First-principles data

Sn3Si5Ge8 (space group Pm), B substituting for Si (site 3 of 5), 1 in 10 by PBEsol => substitutional energy 1.02 eV
monoclinic ZrO2 (space group P21/c), (110) surface, 10.9 Å film by PBEsol => surface energy γ 1.36 J/m2 [experiment: ZrO2 (monoclinic, P21/c): mean surface energy = 2.9 J/m² (surface enthalpy, hydrated surface, averaged over facets, calorimetry on nanoparticles)]
NbPd14Zn (space group P4/mmm), cobalt atom occupying a palladium lattice site (Co_Pd) (site 1 of 5), 1 in 28 by MACE-MPA-0 (machine-learned potential) => substitutional energy 0.19 eV
Y3Rh2 (space group R-3) by r2SCAN => N(E) within ~0.4 eV of E_F 0.669 states/eV per atom